Relaxed structures from a DFT study of the reaction OH* + N2H4 → NHNH2* + H2O (surface group's replacement) on hydroxylated hexagonal La2O3(0001), with 10.0 OH per nm²

They can include metastable forms and reference structures, such as a clean host or a free molecule. Learned potentials proposed many of the starting structures, and made any amorphous part.

A slab (H14La36N2O59), relaxed in r2SCAN+rVV10 with the first 45 atoms held:
111
Lattice="11.7859 0 0 -5.893 10.2069 0 0 0 27.5" pbc="T T F"
O 1.963 1.134 6
O 5.892 1.134 6
O 9.82 1.134 6
O -0.001 4.536 6
O 3.927 4.536 6
O 7.856 4.536 6
O -1.966 7.938 6
O 1.963 7.938 6
O 5.892 7.938 6
La -0.001 2.267 6.603
La 3.928 2.267 6.603
La 7.856 2.267 6.603
La -1.965 5.67 6.603
La 1.963 5.67 6.603
La 5.892 5.67 6.603
La -3.93 9.072 6.603
La -0.001 9.072 6.603
La 3.928 9.072 6.603
O 3.926 0 8.106
O 7.855 0 8.106
O 11.784 0 8.106
O 1.962 3.402 8.106
O 5.891 3.402 8.106
O 9.82 3.402 8.106
O -0.002 6.805 8.106
O 3.926 6.805 8.106
O 7.855 6.805 8.106
La 1.96 1.131 9.585
La 5.888 1.131 9.585
La 9.817 1.131 9.585
La -0.005 4.533 9.585
La 3.924 4.533 9.585
La 7.853 4.533 9.585
La -1.969 7.936 9.585
La 1.96 7.936 9.585
La 5.888 7.936 9.585
O -0.004 2.265 10.241
O 3.924 2.265 10.241
O 7.853 2.265 10.241
O -1.968 5.668 10.241
O 1.96 5.668 10.241
O 5.889 5.668 10.241
O -3.933 9.07 10.241
O -0.004 9.07 10.241
O 3.924 9.07 10.241
O 5.874 1.051 12.009
O 1.894 1.16 12.033
O 9.885 1.173 12.045
O 5.887 7.937 11.956
O 3.975 4.572 12.114
O 7.777 4.557 12.075
O -1.893 7.885 12.125
O 1.939 7.914 12.138
O -0.011 4.555 12.261
La 3.898 2.218 12.679
La 7.85 2.211 12.693
La -2.076 5.636 12.74
La 2.032 5.643 12.736
La 5.897 5.786 12.727
La -3.953 9.071 12.73
La 0.007 9.087 12.683
La -0.002 2.24 12.799
La 3.996 9.11 12.752
O 5.83 2.759 14.227
O -4.023 7.103 14.248
O 6.083 9.861 14.218
O 2.409 3.208 14.299
O 4.047 7.296 14.335
O 3.656 0.168 14.402
O 8.148 0.231 14.416
O 9.174 3.247 14.351
H 5.882 3.639 14.681
O -1.638 5.844 15.104
O 1.736 5.847 15.117
O 0.038 8.726 15.06
O 5.846 5.19 15.211
O -0.121 2.311 15.35
La 1.905 1.25 15.674
La 5.942 7.809 15.743
La 5.824 0.812 15.824
La 3.688 4.607 15.806
La 8.073 4.74 15.805
La 9.579 1.419 15.898
La -2.012 7.987 15.906
La 2.117 8.018 15.894
La 0.023 4.586 16.081
O 4.118 2.295 16.716
O 7.36 2.557 16.733
O -4.089 9.287 16.773
O 4.416 9.45 16.761
O 3.889 6.619 17.23
O 7.919 6.554 17.309
O 0.107 6.844 17.276
O -1.876 3.62 17.376
O 1.899 3.554 17.433
O 1.73 10.011 17.378
H 3.574 2.479 17.493
H 4.024 9.303 17.628
H -3.692 9.574 17.622
H 7.478 2.399 17.675
N -1.34 9.618 17.775
H -3.902 7.081 18.109
H 3.904 6.608 18.19
H -0.021 7.071 18.201
H -2.141 3.784 18.285
H -0.505 9.378 18.311
H 1.482 10.058 18.304
H 1.736 3.637 18.376
N 3.599 0.043 18.668
H 3.912 0.977 18.93
H -2.371 9.723 19.535
